First-principles data

formula	space group	case	method	remark	result
C	Fd-3m, No. 227	under [100] uniaxial tensile stress	r²SCAN	-	shortest C–C bond length at peak stress among bonds present in the unstrained crystal 1.78 Å; maximum C-C distance at maximum stress among pairs that are neighbors at zero strain 1.78 Å
intermediate that forms when the F⁻ ion cleaves the Si–N bond of an aqueous Si(OH)$_3$-N(CH$_3$)$_2$ cluster representing SiCN	-	3 further explicit waters, etchant at 1 mol/L, associative path; at this point: adduct	B3LYP-D4/C-PCM	-	d(Si–N) for the bond to the leaving group 2.071 Å; length of the new Si-F bond 1.740 Å; angle between the newly bound group and the leaving group at the reaction center 171 deg
gas-phase reaction Ti(OH) → Ti + OH	-	-	a collision-limit estimate on CCSD(T)//PBE0-D3(BJ)	not checked against measurements; a ground state's spin is unsure	log10(k∞,max/s⁻¹) at 200 °C -30.6; log10(k∞,max/s⁻¹) at 300 °C -22.5; log10(k∞,max/s⁻¹) at 400 °C -16.9
elementary step SiO* → O* + Si* on the (100) surface of CoSi terminated by both Co and Si	-	-	RPBE//rev-vdW-DF2	the top lies below the separated reactants or products	forward barrier E$_a$,fwd, referenced to the adsorbed reactant 0.49 eV; apparent activation barrier, referenced to the gas-phase reactant -1.47 eV
otherwise H-covered Si(110)	-	reaction Ge2H6(g) → Ge2H5* + H* (dissociative adsorption) at two bonded surface atoms (bare Si and bare Si), 1.25 nm² cell	transition-state theory on HSE06-D3(BJ)//r2SCAN+rVV10 with a ωB97M-V cluster correction	r2SCAN+rVV10 missed its lab check on barriers	common logarithm of the barrier-crossing frequency per free site, in s⁻¹, from the gas at 1 Torr and 400 °C 1.0; common logarithm of the barrier-crossing frequency per free site, in s⁻¹, from the gas at 1 Torr and 600 °C 1.2; common logarithm of the barrier-crossing frequency per free site, in s⁻¹, from the gas at 1 Torr and 800 °C 1.4; common logarithm of the barrier-crossing frequency per free site, in s⁻¹, from the gas at 1 Torr and 1000 °C 1.5; log k (base 10, s⁻¹) referenced to the adsorbed state, T = 400 °C 8.2; log k (base 10, s⁻¹) referenced to the adsorbed state, T = 600 °C 9.2
quartz (SiO$_2$)	P3$_2$21, No. 154	Na at an interstitial site	DD-RSH-CAM	a lower state may be missing; a further charge may be stable; this method missed its lab check	maximum stable charge state 1 e; lower end of the stable charge-state range 0.00 e
Al(CH$_3$) adsorbed on Ru(10-15)	-	1.35 nm² surface supercell	r2SCAN+rVV10//rev-vdW-DF2	not checked against measurements; at best metastable in rev-vdW-DF2	mean energy of formation per adsorbate from Al(s), CH$_4$(g) and H$_2$(g) at 7.4 per nm² -1.46 eV; mean energy of formation per adsorbate from Al(s), CH$_4$(g) and H$_2$(g) at 10.3 per nm² -1.17 eV
hydroxylated monoclinic ZrO2(-111), with 4.5 bridging OH per nm²	-	reaction C4H10O3P* + H2O → BuPO3H2 + OH* at a full inhibitor layer of butylphosphonic acid (bound by BuPO3H2 + OH* → PC4H10O3* + H2O; 4.5 per nm²), 1.33 nm² cell, gas at 10 Pa	transition-state theory on r2SCAN+rVV10	this method missed its lab check on layers' densities and losses; a higher saddle may lie on the way; other bonds change too; the reference surface relaxed to a lower form	log10 of net reaction events per site per second at 150 °C, disregarding competing reactions -12.8; log10 of net reaction events per site per second at 250 °C, disregarding competing reactions -8.5; log10 of net reaction events per site per second at 350 °C, disregarding competing reactions -5.6; log10 of net reaction events per site per second at 450 °C, disregarding competing reactions -3.5
rutile TiO$_2$ with 1 Ti replaced by Sc and 1 by P in a supercell of 8 formula units	-	most stable configuration found, fully relaxed cell, monoclinic Cm, parent rutile axes with a ≤ b, monodomain, constant strain, T = 0 K	LDA	the same calculation in r2SCAN+rVV10 missed its lab check; the cell is polar, so this may be a frozen ferroelectric's response; undoped rutile TiO2 comes out much too soft	large-signal ε$_r$ (E ∥ b, ±1 MV/cm) 90.6; change in b-axis polarization from 0 to 1 MV/cm, for the stiffer sign of the field 7.69 μC/cm2; stored energy density at 1 MV/cm along the b axis for the stiffer field polarity 3.69 J/cm³; P$_{ind}$ along b at 1 MV/cm (softer field polarity) 8.17 μC/cm2; W$_{st}$ (1 MV/cm, E ∥ b, softer sense) 3.94 J/cm³
amorphous HfO$_2$ with 6.7×10¹⁴ OH/cm²	-	reaction O-H* + ZrCl4 → O-ZrCl3* + HCl, 1.19 nm² supercell, gas pressure 10 Pa	transition-state theory on rev-vdW-DF2//r2SCAN+rVV10	this method missed its lab check on sticking probabilities; one patch of a glass that a learned potential made; with estimated vibrations	log10 of the reactive uptake coefficient at 250 °C 0.0
amorphous Al$_2$O$_3$ with 7.2×10¹⁴ OH/cm²	-	reaction Mo(CO)6 → Mo(CO)5* + CO at a full inhibitor layer of butanoic acid (bound by nPrCOOH + OH* → C4H7O2* + H2O; 4.5 per nm²), less one molecule per cell,, 1.11 nm² surface unit cell	rev-vdW-DF2//r2SCAN+rVV10	not checked against measurements; one patch of a glass that a learned potential made; the reference layer relaxed to a lower form; the slab has a lower form	reaction energy to the adsorbed products, relative to the separated reactants 1.24 eV; ΔE$_r$ for non-interacting reactants going to non-interacting products 1.26 eV
polar orthorhombic (Pca21) ZrO2 with Pb on 3.12% of the cation sites and compensating vacancies on 1.56% of the O sites	-	stress-free, one quasi-random Zr31PbO63 cell, uniform polarization reversal with the polar and spacer layers swapping roles	r²SCAN	the same calculation in r2SCAN+rVV10 missed its lab check; real films switch at far lower fields	ideal coercive field from the steepest point of the switching energy profile, forward 9.0 MV/cm; E$_c$ (intrinsic, max. path slope, backward) 7.1 MV/cm